DFT results

1. BaRaSe2 (P4/mmm), 1 + 1 superlattice: GGA-PBEsol static dielectric constant ε0 14.5
2. hexagonal Ga2S3 (P61), +2% biaxial strain in the (0001) plane: r2SCAN meta-GGA static dielectric constant ε0 9.3; vs measured: unstrained Ga2S3 (γ, F-43m): static permittivity 7.5 (298 K, infrared reflectivity)
3. Sn2CN4 (Aea2, orthorhombic), uniaxial ε_[001] = +2.4%, ε⊥ = 0: r2SCAN meta-GGA static dielectric constant ε0 11.1
4. ScInN2 (P-3m1): GGA-PBEsol (remark: doubtful) static dielectric constant ε0 43.2
5. cadmium aluminum sulfide (I-4, tetragonal), in the CdAl2Se4 lattice: GGA-PBEsol static dielectric constant ε0 8.6
6. CuKSe (Cmcm, orthorhombic): GGA-PBEsol static dielectric constant ε0 6.1
7. tetragonal AGS: r2SCAN+D3(BJ)-ATM static dielectric constant ε0 8.9; vs measured: static permittivity 8.37 (chalcopyrite)
8. MgBe3S2Se2 (R3m, rhombohedral): r2SCAN meta-GGA static dielectric constant ε0 7.9
9. LiInCaS3 (C2/m, monoclinic): r2SCAN meta-GGA static dielectric constant ε0 21.1
10. Sr2ScAgF8 (I4/mmm): GGA-PBEsol static dielectric constant ε0 10.6
11. fergusonite LaNbO4 (C2/c), +2% biaxial strain in the (010) plane: r2SCAN meta-GGA static dielectric constant ε0 21.8; vs measured: unstrained LaNbO4 (C2/c): static permittivity 19.3 (ceramic, microwave frequency)
12. K3F2Br (Immm, orthorhombic), uniaxial ε_[100] = +4.5%, ε⊥ = 0: SG4 static dielectric constant ε0 7.6
13. Zr2TaNbO8F2 (P2): GGA-PBEsol static dielectric constant ε0 26.6
14. PdCa2O4 (Cmmm, orthorhombic): DFT-LDA static dielectric constant ε0 10.3
15. Cd2ZnC3N6 (C2/m, monoclinic), +2% (010) biaxial strain, out-of-plane dimension fixed: GGA-PBEsol static dielectric constant ε0 20.2
16. Ca2SeF2 (P-3m1, trigonal): r2SCAN meta-GGA static dielectric constant ε0 9.2
17. GaSnLiF6 (P312, trigonal): r2SCAN meta-GGA static dielectric constant ε0 21.9
18. TaIrO4 (I41md, tetragonal): r2SCAN meta-GGA static dielectric constant ε0 23.0
19. baddeleyite-type NbNO (P21/c, monoclinic), (010)-plane biaxial strain: +0.5%: r2SCAN meta-GGA static dielectric constant ε0 29.8
20. ZnMg3S4 (I-42m, tetragonal), in the Mg3ZnSe4 lattice: r2SCAN meta-GGA static dielectric constant ε0 8.5
21. Mg2GeSiAs4 (I-4), on the lattice of Mg2SnSiAs4: GGA-PBEsol (remark: doubtful) static dielectric constant ε0 14.5
22. GaAl3O4 (P1, triclinic), uniaxial strain ε = -1.2% along [001]: GGA-PBEsol static dielectric constant ε0 7.3
23. Al2Sr3As4 (C2/c, monoclinic), pressure: 1 GPa: r2SCAN meta-GGA static dielectric constant ε0 15.0
24. AlGaSc2N4 (C2/m, monoclinic): GGA-PBEsol static dielectric constant ε0 37.0